Within MACE-MPA-0 (machine-learned potential), ordered Ga0.5Al0.5Bi [P3m1] is found to have a formation energy of 0.04 eV/atom.
Si4GeC3 [P-43m] was studied in DFT (PBEsol) (remark: doubtful: it includes the strain energy of another functional's geometry), where its formation energy equals 0.21 eV/atom.